Computed values

## 2H-tungsten(IV) sulfide in P6_3/mmc, hexagonal, Hf(W) defect
DD-RSH-CAM results
distance from the Hf atom to its nearest neighbour, S (charge 0): 2.47 Å
displacement of the Hf atom from the lattice site (charge 0): 0.01 Å
distance from the Hf atom to its nearest neighbour, S (charge -1): 2.47 Å
displacement of the Hf atom from the lattice site (charge -1): 0.01 Å
distance from the Hf atom to its nearest neighbour, S (charge -2): 2.48 Å
displacement of the Hf atom from the lattice site (charge -2): 0.01 Å